At the r2SCAN+rVV10 level, amorphous Si80Zr20 oxide (remark: a learned potential made the glass; the cells have voids; this method failed its lab check; its conductivities tend to be low) shows an Allen-Feldman thermal conductivity at 300 K of 0.777 W/m-K and a coefficient of thermal diffusivity at 300 K of 0.449 mm²/s.

At the r2SCAN with HSE06's shift level, amorphous Ge41S22Te19Se18 (remark: a learned potential made the glass; this method failed a lab check: Tauc gap, between like materials) shows a calculated Tauc band gap of 0.793 eV.

According to r2SCAN+rVV10, amorphous hafnium oxynitride (N/(N+O) = 0.39) (remark: a learned potential made the glass; this method failed its lab check; its conductivities tend to be low) has a κ_AF(100 K) of 0.414 W/m-K, a κ_AF(150 K) of 0.564 W/m-K, a κ_AF(200 K) of 0.681 W/m-K, a κ_AF(250 K) of 0.768 W/m-K, a κ_AF(400 K) of 0.912 W/m-K and a κ_AF(500 K) of 0.957 W/m-K.

According to HSE, Nb_Ta in amorphous O-Ta (28.6 at.% Ta, balance O) (remark: this method missed its lab check; a learned potential made the glass) has a standard deviation over sites of the vertical charge transition level above the VBM, charge +1 to 0 of 0.11 eV, a standard deviation over sites of the vertical charge transition level above the VBM, charge -1 to 0 of 0.15 eV and a standard deviation over sites of the vertical charge transition level above the VBM, charge -2 to -1 of 0.74 eV.